Simulation summary

O8PbS2Zn in P-3, #147, same cell size and shape as BaZnS2O8
functional: HSE06
calculated smallest valence-to-conduction band gap at the same k-point: 5.979 eV
directionally averaged hole effective mass (harmonic mean): 2.119 m₀